| Crystal | Case | Functional | Remark | Result |
|---|---|---|---|---|
| V_Si near the SiO2/Si(001) interface, model 2 | 2.7 Å into the Si from interface 1 | HSE06 | one site in one model; one charge is only metastable; includes a wider rearrangement of the stack; this method missed its lab check | -1/-2 CTL with respect to the VBM of Si 1.17 eV |
| an N vacancy near the interface of Si2N2O on Si(001) | 0.2 Å into the Si from interface 1 | TASK | one site in one model; the defect moves or rebonds away from this site; the same calculation in HSE06 missed its lab check | +1/0 CTL with respect to the VBM of Si 0.36 eV |
| Au on Si's site near the interface of Si4O5N2 on Si(001) | 3.4 Å into the Si from interface 1 | HSE06 | one site in one model | +1/0 CTL with respect to the VBM of Si 0.11 eV; 0/-1 CTL with respect to the VBM of Si 0.51 eV |
| O vacancy near the interface of HfO2/SiO2 on Si(001) (model 2) | 1.0 Å into the amorphous SiO2 from interface 3, the second interface of SiO2 with HfO2, at a site bonded to 2 Si | r²SCAN | one site in one model; one charge is only metastable; the same calculation in HSE06 missed its lab check | +1/0 CTL with respect to the VBM of Si -0.87 eV |
| H-decorated N vacancy close to the interface of Si3N4 on Si(001) | 3.7 Å into the amorphous Si3N4 from interface 1 | HSE06 | one site in one model; one charge is only metastable; the glass itself may hold the carrier; the passivant doesn't stay bonded at the defect; its depth differs with its charge; this method missed its lab check | +1/0 CTL with respect to the VBM of Si -0.38 eV |
| Hf on Si's site near the interface of HfO2 on Si(001) | 1.3 Å into the Si from interface 2, the lower (001) face of Si against HfO2, at a site bonded to 4 Si | r²SCAN | one site in one model; one charge is only metastable; includes a wider rearrangement of the stack | 0/-1 CTL with respect to the VBM of Si 0.86 eV; 0/-2 CTL with respect to the VBM of Si 0.85 eV; -1/-2 CTL with respect to the VBM of Si 0.84 eV |